Calculated properties

formula, space group, case, theory, remark, result
"three-step thermal ALD of NiAl with Ni(CO)₄, Al(CH₃)₂Cl and H₂ pulses, in that order, on Al-terminated NiAl(100)", -, "doses: 10 Pa for 2 s then 100 Pa for 10 s then 100 Pa for 10 s, with 5 s purges", a mean-field microkinetic model on rev-vdW-DF2 (worse than guessing on published processes), "this model missed its lab check; growth from the precursor alone may be false; the model has no sink for the precursor's carbon, so any that stays limits growth; saturation is unsure, as dense layers rebuild the surface; no growth of NiAl, with solid C favoured; that may be false, as this functional puts deposition too far uphill; the precursor alone deposits more if its residues can form a compound; not yet steady", net per-cycle Al growth at 100 °C 0.00 atoms/nm²; net per-cycle Ni growth at 100 °C 0.00 atoms/nm²
zinc-blende boron nitride, -, Mnᵢ defect, DD-RSH-CAM, a lower state may be missing; a further charge may be stable; this method missed its lab check, maximum stable charge state 2 e; lowest stable net charge -1 e
H-terminated Si(110) (one H per surface Si atom), -, "etch step Br2(g) → Br (on a further Si) + Br (on the site's own Si), with the surface's Si-Si parted, and Si-H formed (the first reaction of Br2 near the Si-H end group's bond of (*Si)(*SiH)2SiH), periodic slab with a lateral area of 1.25 nm²", r2SCAN+rVV10, "its k-points omit Γ, so the gap may be too wide", "vacuum-aligned HOMO level of the starting slab -5.31 eV; slab conduction band minimum (CBM) including surface states, relative to vacuum, before reaction -3.23 eV"
Si₀.₅Ge₀.₅(100)-2×1 with one F saturating the dangling bond of each dimer atom, -, "etch step (*Ge)(*Si)(*SiF)GeF + HF(g) → (*Ge)(*SiF)GeF2 + *SiH (HF breaking the Ge-Si back bond), Ge centre, starting bond lengths Ge–F 1.75 Å, Ge–Si 2.40 Å, Ge–Si 2.47 Å, Ge–Ge 2.44 Å, 2.40 Å bond cleaved, surface area per cell 1.22 nm²", HSE06-D3(BJ)//r2SCAN+rVV10 with a ωB97M-V cluster correction, not checked against measurements; one random arrangement of the alloy, adsorption energy E_ads before reaction (negative = exothermic) -0.51 eV; ΔE_rxn from isolated reactants to product 0.06 eV
anatase titania, No. 141, "N_O defect, overall spin moment 0 μB when the defect charge is +1, 1 μB when it is 0, metastable arrangement when it is +1", r2SCAN meta-GGA, "one charge is never the lowest (negative U); a lower electronic state was found; the host also self-traps holes; such barriers missed their lab check, and real ones can be far lower", "ΔE_b for hole capture, q = 0 (classical, from potential energy curves along the configuration coordinate) 0.14 eV; non-radiative hole-capture barrier by Marcus theory, starting from charge state 0 0.14 eV"
Mo(110) surface with a 1/2 ML (2×1) oxygen overlayer in threefold sites, -, "surface O atom (bonded to H and 2 Mo; donating an H bond to O; 0.5 Å above the adsorbate-free surface's top heavy atom) beside reacted BuPO3H2 (split into C4H10O3P (on Mo) and H (on O)), adsorption density 0.55 nm⁻²", r2SCAN+rVV10, other products may be lower, d(O–H) 0.97 angstrom; shortest O-Mo bond distance 2.08 angstrom; d_max(O–Mo) 2.11 angstrom; d(H···O) of the donated H-bond 1.88 angstrom
"restructured a-Si₃N₄ bearing F and NH, with 6.9 HF nm⁻² adsorbed", -, lateral cell area of 1.16 nm², r2SCAN+rVV10, "a rebuilt layer, which a real surface needn't reach; one patch of a glass that a learned potential made", "⟨q_Bader⟩, added H, CN_N = 1 0.43 e; d_H-N (avg.), added H bound to 1 N 1.023 angstrom"
orthorhombic titanium disilicide (TiSi₂), No. 70, "freestanding 0.62-nm-thick (010)-oriented thin film, shortest axis: a, longest axis: c, atomic layers: 9, termination: Si on both faces (cut 0.72 Å above the next Ti layer), top-face adsorbate: ordered N, coverage: 4.9 atoms/nm², temperature: 300 K, transport direction: [101̄]", RPBE on rescaled r2SCAN geometries, not checked against measurements; partly reconstructed from the ideal cut, width-normalized ballistic conductance at ΔE_F = -0.2 eV 2.36 G₀/nm; width-normalized ballistic conductance at ΔE_F = -0.1 eV 2.00 G₀/nm; width-normalized ballistic conductance at ΔE_F = +0.1 eV 3.17 G₀/nm; width-normalized ballistic conductance at ΔE_F = +0.2 eV 2.87 G₀/nm